Formula & System & Method & Remark & Hafnium 4f7/2 core-electron binding energy shift (ΔCEBE) from the same level in the substrate [eV] & Initial-state component of the Hf 4f7/2 binding energy shift with respect to the substrate line [eV] & Screening component of the substrate-referenced hafnium 4f7/2 binding-energy shift [eV] \\
\hline
hydroxylated (-111) face of monoclinic-phase HfO2 bearing 2.3 terminal and 2.3 bridging OH groups per square nanometer & surface Hf atom (bonded to 6 O, and to O of the adsorbate; 1.5 Å below the adsorbate-free surface's top heavy atom; one of 2 alike) beside intact adsorbed Ti(OiPr)4, adsorbed at a surface density of 0.57 × 10¹⁴ per cm² & r²SCAN ΔSCF on r²SCAN+rVV10 geometries & its lab check passed, but had no case like this; less sure for a transition metal in a compound & -0.03 & -0.09 & 0.06 \\